- V6GaSi (Pm-3), (001) in-plane biaxial strain of -1.5%: PBEsol density ρ 6.585 g/cm^3, average nearest-neighbour interatomic distance 2.349 angstrom, minimum first-shell coordination distance d_min of Si 2.582 angstrom, distance from Si to its farthest first-shell neighbor 2.623 angstrom, relative change in the (001) interplanar spacing 1.813 %
- PtGe (P63/mmc): vdW-DF-cx electronic density of states near the Fermi level (within about 0.2 eV) 0.465 states/eV per atom, avg. Fermi velocity v_F 7.510 10⁵ m/s, total energy with respect to the Pnma structure 63.86 meV atom⁻¹
- ZrTi5N6 (C2/m), +1.5% uniaxial strain along [100]: PBEsol unit-cell parameter a 5.315 angstrom, b 9.041 angstrom, unit-cell edge length c 5.215 angstrom, density ρ 5.835 g/cm^3, average nearest-neighbour interatomic distance 2.095 angstrom, minimum first-shell coordination distance d_min of N 2.066 angstrom
- PbSnO2, two-dimensional (2D) nanosheet, uniaxial strain of +2% in the sheet plane, transverse to the shortest primitive vector: PBE electron affinity χ 2.23 eV
- Ag3Al5 (P4/mmm), (001) in-plane biaxial strain of +3%: r2SCAN unit-cell parameter a 4.169 angstrom, unit-cell edge length c 7.887 angstrom, density ρ 5.553 g/cm^3, average nearest-neighbour interatomic distance 2.862 angstrom, minimum first-shell coordination distance d_min of Al 2.855 angstrom, distance from Al to its farthest first-shell neighbor 2.948 angstrom
- L12 Pt3Ni (Pm-3m): PBE (remark: not the ground state; doubtful) net spin moment 0.25 μB per atom
- NiPd2In (F-43m), P = 6 GPa: PBEsol electronic density of states near the Fermi level (within about 0.2 eV) 0.504 states/eV per atom, avg. Fermi velocity v_F 5.277 10⁵ m/s
- ordered Ga0.6Al0.4As (R3m): PBEsol effective mass of electrons 0.05 m₀